Task: estimate the r²SCAN result for cubic Pd in Fm-3m, No. 225 (in tension along [100], other stresses relaxed) (remark: a lower, probably false magnetic state was set aside; past the first instability in r2SCAN).
Answer: ΔV/V0 at 37.5% tensile strain 18.8 %, ΔV/V0 at 40% tensile strain 20.6 %, ΔV/V0 at 42.5% tensile strain 22.5 % and ΔV/V0 at 45% tensile strain 24.3 %

Task: estimate the r²SCAN result for BAs in F-43m (under a constant hydrostatic pressure of 4 GPa, in shear on (111) along [11-2], other stresses relaxed, stress and strain counted from the hydrostatic state).
Answer: relative volume change at 21% shear strain -0.3 %, relative volume change at 24.5% shear strain -0.6 %, relative volume change at 28% shear strain -0.9 %, relative volume change at 31.5% shear strain -1.2 %, relative volume change at 35% shear strain -1.6 % and relative volume change at 38.5% shear strain -2.0 %

Q: What does r²SCAN give for cubic InAs in F-43m, No. 216 (in uniaxial strain normal to (111), lateral lattice held)?
A: The ΔV/V0 at 18% tensile strain is 18.0 %.

Task: estimate the r²SCAN result for orthorhombic HfSi₂ in Cmcm, No. 63 (C49 structure, axes c < a < b, in tension along [100], other stresses relaxed).
Answer: ΔV/V0 at 1% tensile strain 0.4 %, ΔV/V0 at 2.5% tensile strain 1.1 %, ΔV/V0 at 5% tensile strain 2.2 %, ΔV/V0 at 7.5% tensile strain 3.3 % and ΔV/V0 at 10% tensile strain 4.5 %

Q: What does r²SCAN give for hexagonal Be in P6₃/mmc, No. 194 (in tension along [2-1-10], other stresses relaxed)?
A: The ΔV/V0 at 1% tensile strain is 0.9 %, the ΔV/V0 at 2.5% tensile strain is 2.1 %, the ΔV/V0 at 5% tensile strain is 4.1 %, the ΔV/V0 at 7.5% tensile strain is 5.8 %, the ΔV/V0 at 10% tensile strain is 7.1 % and the ΔV/V0 at 12.5% tensile strain is 7.8 %.

Q: What does r²SCAN give for trigonal Ni₂Al₃ in P-3m1, No. 164 (D513 structure, in shear on (0001) along [-12-10], other stresses relaxed) (remark: the indices depend on the axes' setting, which may be turned 180° about c from the usual one)?
A: The relative volume change at 19.2% shear strain is 1.5 %, the relative volume change at 20.1% shear strain is 1.5 % and the relative volume change at 21% shear strain is 1.4 %.

Q: What does r²SCAN give for hexagonal BeO in P6₃mc, No. 186 (wurtzite structure, in tension along [2-1-10], other stresses relaxed)?
A: The ΔV/V0 at 1% tensile strain is 0.6 %, the ΔV/V0 at 2.5% tensile strain is 1.5 %, the ΔV/V0 at 5% tensile strain is 2.9 %, the ΔV/V0 at 7.5% tensile strain is 4.2 %, the ΔV/V0 at 10% tensile strain is 5.6 % and the ΔV/V0 at 12.5% tensile strain is 6.7 %.

Task: estimate the r²SCAN result for hexagonal InP in P6₃mc, No. 186 (wurtzite structure, in shear on (10-10) along [-12-10], other stresses relaxed).
Answer: relative volume change at 1.4% shear strain 0.0 %, relative volume change at 3.5% shear strain 0.0 %, relative volume change at 7% shear strain -0.1 %, relative volume change at 10.5% shear strain -0.3 %, relative volume change at 14% shear strain -0.6 % and relative volume change at 17.5% shear strain -1.0 %